Simulation summary

| Formula | Symmetry | System | Theory | Remark | Surface energy σ [J m-2] | experimental value |
|---|---|---|---|---|---|---|
| tetragonal W6Ta | I4/mmm, #139 | (100) slab, 6.3 Å film | HSE03 | doubtful: it includes the strain energy of another functional's geometry | 4.3 | - |
| PtPd6Au2 | C2/m | (100) surface, 16.7 Å film | r2SCAN | - | 1.6 | - |
| monoclinic La3NOS2 | C2/m, #12 | (100) slab, 7.8 Å film | MACE-MPA-0 (machine-learned potential) | - | 1.1 | - |
| Hf2RuGe2 | P4/mbm | (100) surface, 12.8 Å film | r2SCAN | - | 2.0 | - |
| trigonal In6PtSr2 | P-3m1, #164 | (0001) slab, 12.6 Å film | PET-OMAD-S (machine-learned potential) | - | 0.8 | - |
| Mo2C | P-31m | (10-10) surface, 18.0 Å film | vdW-DF-cx | doubtful: it includes the strain energy of another functional's geometry | 3.6 | - |
| monoclinic Sc4BBrCl4 | C2/m, #12 | (010) slab, 5.3 Å film | vdW-DF3-opt2 | doubtful: it includes the strain energy of another functional's geometry | 1.1 | - |
| monoclinic AuBaSbSe3 | P21/m, #11 | (010) slab, 4.1 Å film | PET-MAD-S 1.6 (machine-learned potential) | - | 0.3 | - |
| hexagonal Ru3V | P63/mmc, #194 | (0001) slab, 8.4 Å film | r2SCAN | - | 2.3 | - |
| rhombohedral Co6W7 | R-3m, #166 | (10-11) slab, 4.1 Å film | MACE-MPA-0 (machine-learned potential) | - | 3.1 | - |
| rhombohedral AlPdSrBa | R3m, #160 | (11-20) slab, 4.4 Å film | HSE06 | doubtful: it includes the strain energy of another functional's geometry | 0.5 | - |
| Ti4MoBi | C2/m | (100) surface, 14.3 Å film | HSE06 | doubtful: it includes the strain energy of another functional's geometry | 2.3 | - |
| orthorhombic perovskite InYO3 | - | (100) slab, 8.7 Å film | MS0 | doubtful: it includes the strain energy of another functional's geometry | 1.3 | - |
| hexagonal GaPd2La | P63/mmc, #194 | (10-10) slab, 11.4 Å film | LDA | doubtful: it includes the strain energy of another functional's geometry | 1.6 | - |
| trigonal ordered HfSb0.5As0.25P0.25 | P-3m1, #164 | (11-20) slab, 9.5 Å film | HSE06 | doubtful: it includes the strain energy of another functional's geometry | 1.6 | - |
| Ti2FeCoSb2 | R3m | (11-20) surface, 4.1 Å film | PET-OMat-S (machine-learned potential) | - | 1.5 | - |
| orthorhombic Hg2CdS3 | Cmc21, #36 | (100) slab, 12.4 Å film | PET-MAD-S 1.6 (machine-learned potential) | - | 0.2 | - |
| cubic Cu2ScMg | Fm-3m, #225 | (110) slab, 8.9 Å film | optB88-vdW | doubtful: it includes the strain energy of another functional's geometry | 1.5 | - |
| CaTl2Br4 | C2/m | (001) surface, 15.8 Å film | PET-OMAD-S (machine-learned potential) | - | 0.1 | - |
| tetragonal CuAu4 | I4/mmm, #139 | (101) slab, 11.3 Å film | PBEsol | - | 1.3 | Cu0.2Au0.8 (alloy): mean surface energy 1.14 J/m² (1123 K) |
| hexagonal Ag3Pd2Mg3 | P-62m, #189 | (10-10) slab, 18.8 Å film | mBEEF | doubtful: it includes the strain energy of another functional's geometry | 1.2 | - |
| tetragonal Ga5CuTi4 | P4/m, #83 | (110) slab, 13.1 Å film | r2SCAN+D3(BJ)-ATM | - | 2.4 | - |
| tetragonal PtIrZr4 | P4/mcc, #124 | (101) slab, 8.4 Å film | r2SCAN | - | 1.8 | - |
| ZrAu | P4/nmm | (100) surface, 12.3 Å film | SevenNet-0 (machine-learned potential) | - | 1.6 | - |